formula & space group & functional & result \\
\hline
CrHLiO$_{5}$P & P-1, no. 2 & r2SCAN+U & density of states effective mass for electrons 3.9 m_e; effective conduction band density of states (300 K) 1.9e+20 cm⁻³; splitting between the lowest CB and the next like-spin CB 0.03 eV; energy separation to the opposite-spin conduction band minimum 0.76 eV; effective hole mass 3.5 m_e; valence band DOS mass 4.7 m_e \\
Cs$_{4}$SeTe & P4/mmm, no. 123 & r2SCAN+rVV10 & density of states effective mass for electrons 0.34 m_e; effective conduction band density of states (300 K) 5.1e+18 cm⁻³; spacing of the two lowest CBs 0.49 eV; effective hole mass 2.7 m_e; valence band DOS mass 5.2 m_e; 300 K effective density of valence-band states N$_{V}$ 3e+20 cm⁻³ \\
Li$_{3}$PaS$_{6}$Sn$_{2}$ & C2/m, no. 12 & r2SCAN & density of states effective mass for electrons 13 m_e; effective conduction band density of states (300 K) 1.2e+21 cm⁻³; spacing of the two lowest CBs 0.10 eV; effective hole mass 0.54 m_e; valence band DOS mass 0.75 m_e; 300 K effective density of valence-band states N$_{V}$ 1.6e+19 cm⁻³ \\
C$_{8}$H$_{14}$S$_{4}$ & P-1, no. 2 & r2SCAN+rVV10 & density of states effective mass for electrons 4.4 m_e; effective conduction band density of states (300 K) 2.3e+20 cm⁻³; spacing of the two lowest CBs 0.14 eV; effective hole mass 15 m_e; valence band DOS mass 10 m_e; 300 K effective density of valence-band states N$_{V}$ 7.9e+20 cm⁻³ \\
CN$_{2}$Nd$_{2}$S$_{2}$ & C2/m, no. 12 & r2SCAN & density of states effective mass for electrons 3.2 m_e; effective conduction band density of states (300 K) 1.4e+20 cm⁻³; spacing of the two lowest CBs 0.61 eV; effective hole mass 1.5 m_e; valence band DOS mass 4.9 m_e; 300 K effective density of valence-band states N$_{V}$ 2.7e+20 cm⁻³ \\
C30H40S2 & P-1 & r2SCAN+rVV10 & density of states effective mass for electrons 3.3 m_e; effective conduction band density of states (300 K) 1.5e+20 cm⁻³; spacing of the two lowest CBs 0.46 eV; effective hole mass 2.8 m_e; valence band DOS mass 4.6 m_e; 300 K effective density of valence-band states N$_{V}$ 2.5e+20 cm⁻³ \\
NaFeCmWO$_{6}$ & P2$_{1}$, no. 4 & r2SCAN+U & density of states effective mass for electrons 6.7 m_e; effective conduction band density of states (300 K) 4.3e+20 cm⁻³; splitting between the lowest CB and the next like-spin CB 0.01 eV; valence band DOS mass 16 m_e; 300 K effective density of valence-band states N$_{V}$ 1.6e+21 cm⁻³; valence-band separation E$_{v1}$ − E$_{v2}$ within the VBM spin channel 0.00 eV \\
AgCuS & Pnma, no. 62 & r2SCAN & density of states effective mass for electrons 1.4 m_e; effective conduction band density of states (300 K) 4.4e+19 cm⁻³; spacing of the two lowest CBs 0.67 eV; effective hole mass 0.66 m_e; valence band DOS mass 1.1 m_e; 300 K effective density of valence-band states N$_{V}$ 2.7e+19 cm⁻³ \\
K$_{3}$La$_{3}$S$_{8}$Zr & R-3m, no. 166 & r2SCAN+rVV10 & density of states effective mass for electrons 0.88 m_e; effective conduction band density of states (300 K) 2.1e+19 cm⁻³; spacing of the two lowest CBs 0.30 eV; effective hole mass 2.0 m_e; valence band DOS mass 3.9 m_e; 300 K effective density of valence-band states N$_{V}$ 1.9e+20 cm⁻³ \\
BaCu$_{2}$Se$_{2}$ & I4/mmm, no. 139 & r2SCAN & density of states effective mass for electrons 0.54 m_e; effective conduction band density of states (300 K) 1e+19 cm⁻³; spacing of the two lowest CBs 0.86 eV; effective hole mass 1.3 m_e; valence band DOS mass 3.7 m_e; 300 K effective density of valence-band states N$_{V}$ 1.8e+20 cm⁻³ \\
Ba(NH3)2Br2 & R-3m & r2SCAN+rVV10 & density of states effective mass for electrons 0.35 m_e; effective conduction band density of states (300 K) 5.2e+18 cm⁻³; spacing of the two lowest CBs 0.78 eV; effective hole mass 1.6 m_e; valence band DOS mass 1.8 m_e; 300 K effective density of valence-band states N$_{V}$ 6e+19 cm⁻³ \\
HgHF3 & P21/c & r2SCAN & density of states effective mass for electrons 0.44 m_e; effective conduction band density of states (300 K) 7.4e+18 cm⁻³; spacing of the two lowest CBs 2.64 eV; effective hole mass 4.9 m_e; valence band DOS mass 8.6 m_e; 300 K effective density of valence-band states N$_{V}$ 6.4e+20 cm⁻³ \\
KRhBr4 & C2/c & r2SCAN+rVV10 & density of states effective mass for electrons 7.3 m_e; effective conduction band density of states (300 K) 5e+20 cm⁻³; spacing of the two lowest CBs 0.01 eV; effective hole mass 7.0 m_e; valence band DOS mass 13 m_e; 300 K effective density of valence-band states N$_{V}$ 1.2e+21 cm⁻³ \\
P$_{7}$Rb$_{3}$S$_{25}$Ti$_{3}$ & P6$_{3}$, no. 173 & r2SCAN+rVV10 & density of states effective mass for electrons 4.6 m_e; effective conduction band density of states (300 K) 2.5e+20 cm⁻³; spacing of the two lowest CBs 0.00 eV; effective hole mass 3.8 m_e; valence band DOS mass 3.2 m_e; 300 K effective density of valence-band states N$_{V}$ 1.5e+20 cm⁻³ \\
Ag$_{2}$Mo$_{3}$O$_{12}$Zn$_{2}$ & P1, no. 1 & r2SCAN & density of states effective mass for electrons 5.2 m_e; effective conduction band density of states (300 K) 2.9e+20 cm⁻³; spacing of the two lowest CBs 0.16 eV; effective hole mass 10 m_e; valence band DOS mass 7.2 m_e; 300 K effective density of valence-band states N$_{V}$ 4.9e+20 cm⁻³ \\
CsCaSmCl6 & P-31c & r2SCAN+rVV10 & density of states effective mass for electrons 16 m_e; effective conduction band density of states (300 K) 1.7e+21 cm⁻³; spacing of the two lowest CBs 0.00 eV; effective hole mass 6.1 m_e; valence band DOS mass 10 m_e; 300 K effective density of valence-band states N$_{V}$ 8e+20 cm⁻³ \\